Calculated properties

At the r²SCAN level, FeAuZn in P4/nmm, tetragonal shows a DOS within ~0.4 eV of E_F of 0.458 states/eV per atom, a spin polarization near the Fermi level of -40.80 % and a maximum local spin moment of 2.828 μ_B.